DFT results

We ran r2SCAN+SOC on a neutral Pt vacancy (next to 4 Ga and 8 Pt) in TaPt6Ga (P4/mmm) (32-atom cell) and found that its density of states within about 0.4 eV of the Fermi level is 0.311 states/eV per atom.

We ran DFT (PBEsol) on InAl3N4 (Cmmm) and found that its theoretical widest gap near the Fermi level is 3.023 eV and its theoretical gap between filled and empty levels is 3.023 eV.

When rhombohedral intermetallic Ag2Cu3 (R-3m) is calculated with EAM (force field), the bulk modulus is 142 GPa.

We ran DFT (PBEsol) on tetragonal intermetallic Fe4CoPt3(100) (I4/mmm) (9.4 Å film) and found that its work function is 4.93 eV.

We ran HSE06 hybrid DFT on CsRb2Au3SbAs (R3m) and found that its elastic Debye temperature is 108.8 K.

When Mo substituting for Ag in Ag2HgSnSe4 (Pmn21) (1 in 8) is calculated with PBEsol+SOC, the net spin moment of the cell is 0.995 μB, the largest spin moment on one atom is 0.622 μB and the largest orbital moment on one atom, in size is 0.024 μB.

When monoclinic intermetallic TiMo8(010) (C2/m) (8.8 Å film) is calculated with EAM (force field), the surface energy is 2.07 J/m2.

When the point defect Lu_Y (12-fold site) in monoclinic yttrium copper silicide (Y3Cu4Si4) (C2/m) (1 in 9) is calculated with WC, the density of states within about 0.4 eV of the Fermi level is 0.247 states/eV per atom.